Simulation summary

Task: estimate the r²SCAN with spin–orbit coupling result for MnRhPt3 in Cmcm, #63.
Answer: magnetocrystalline anisotropy coefficient 1.76 MJ/m³ and anisotropy energy E_ani 0.81 meV per magnetic atom

Task: estimate the DFT (r2SCAN) result for PtCu2Au2 in Cmmm, #65.
Answer: electric field gradient Vzz at Pt 7.67 ×10²¹ V/m² and asymmetry parameter of the electric field gradient at Pt 0.06

Q: What does r²SCAN with HSE06 band edges give for interstitial Ca in Ca2V2O7 in C2/m (in the growth that favours it most)?
A: The formation energy with the Fermi level at midgap is 0.07 eV.

Q: What does hybrid DFT (HSE06) give for the Te_Bi defect in BiSb3Te6 in Cm, #8 (remark: further charges may be stable)?
A: The E(+/0) - E_VBM is 0.41 eV, the donor ionization energy (+/0) is 0.11 eV, the acceptor ionization energy (0/-) is 0.49 eV and the E_CBM - E(0/-) is 0.02 eV.

Q: What does r²SCAN with HSE06 band edges give for the Ni_Mg defect in MgCdO2 in R3m, #160 (remark: further charges may be stable)?
A: The classical NMP hole-capture barrier (initial charge state 0) is 0.18 eV and the PL band maximum ħω_max for radiative capture of a VBM hole in charge state 0 is 0.71 eV.

Task: estimate the DFT (r2SCAN) result for LaCu7O12 in Im-3, #204 (evaluated at temperature T = 300 K).
Answer: lattice heat conductivity 19 W/(m K), phonon thermal conductivity κph in grains of size 100 nm 8.9 W/(m K) and lattice thermal diffusivity 5.8 mm²/s

Q: What does DFT (r2SCAN) give for PdAuF4 in C2/c?
A: The electric field gradient Vzz at Au is 16.6 ×10²¹ V/m², the asymmetry parameter of the electric field gradient at Au is 0.35, the magnitude of e²qQ/h at the Au site is 219 MHz and the highest pure quadrupole resonance frequency of gold is 112 MHz.

Q: What does r²SCAN+rVV10 give for La4AuAsTe2 in P2/m, #10?
A: The electric field gradient Vzz at Au is -18.9 ×10²¹ V/m², the asymmetry parameter of the electric field gradient at Au is 0.67, the magnitude of e²qQ/h at the Au site is 249 MHz and the highest pure quadrupole resonance frequency of gold is 134 MHz.